an NMR calculation (GIPAW in r²SCAN-L, calibrated on measured shifts) predicts that CsGaO2 (space group I-42d, no. 122) (element: Ga) has an average ⁷¹Ga chemical shift of 194 ppm.